DFT results

crystal; symmetry; system; theory; remark; calculated energy band gap [eV]; measured
LaCuAs; P-6m2, hexagonal; -; HISS+SOC; -; 0.00; -
Sr2GaGe; Amm2; -; HSE06; -; 0.00; -
B1 MgSe; -; -3% uniaxial strain along [111]; GLLB-SC; -; 3.59; unstrained MgSe (zinc blende, F-43m): band gap 4.05 eV (300 K)
3R-NbS2; R3m, rhombohedral; +1% biaxial strain in the (0001) plane; HSEsol; -; 0.00; unstrained NbS2 (phase not stated): band gap 0 eV (a metal, no gap)
TaAs2; P-1, triclinic; -; rev-vdW-DF2; -; 0.00; -
V6NiPt; Pm-3; on the lattice of Ta6NiPt; LAK; -; 0.00; -
Ga3InNAs3; Pmm2; -; HSE06; doubtful; 0.25; -
Al2O3; R3m, rhombohedral; -; M06-SX; -; 6.63; Al2O3 (phase not stated): band gap 8.8 eV
La2CoSn; R3m, rhombohedral; -; BEEF-vdW; -; 0.00; -
Hf3SSe5; P31m, trigonal; -; GW (G0W0 from HSE06); -; 1.59; -
Rb2InLuS4; P2/m; -; HSE06; -; 2.54; -
BiPS2I2; Pm, monoclinic; on the lattice of BiPSe2I2; PBEsol+D3; -; 0.86; -